{"compound": "amorphous InGaZnO4", "system": "O atom (bonded to 1 In and 3 Zn; 2.74 Å from the defect) at interstitial H (charge -1; as a hydroxyl; nearest metals Zn at 2.4 Å, Zn at 2.4 Å, Zn at 2.5 Å, In at 2.7 Å and Ga at 2.8 Å)", "method": "LAK on r2SCAN geometries", "remark": "such values missed their lab check; a learned potential made the glass; metals trap two of the electrons, and in HSE06 such forms are almost never as stable as charge +1; includes a lasting rearrangement of the glass", "nuclear quadrupole coupling constant C_Q of ¹⁷O [MHz]": 2.17}
{"compound": "amorphous indium-gallium oxide (1:1 In:Ga)", "system": "O atom (bonded to 3 In at 2.05 to 2.09 Å), pristine, quenched model 4", "method": "r²SCAN", "remark": "such values missed their lab check; a learned potential made the glass", "nuclear quadrupole coupling constant C_Q of ¹⁷O [MHz]": 4.36, "asymmetry ηQ of the quadrupole coupling tensor": 0.30}
{"compound": "amorphous In-Ga-Zn-O (In:Ga:Zn = 4:1:1)", "system": "O atom (bonded to 2 In and 1 Ga at 1.82 to 2.34 Å), pristine, quenched model 3", "method": "HSE06 on r2SCAN geometries", "remark": "such values missed their lab check; a learned potential made the glass", "nuclear quadrupole coupling constant C_Q of ¹⁷O [MHz]": -4.04}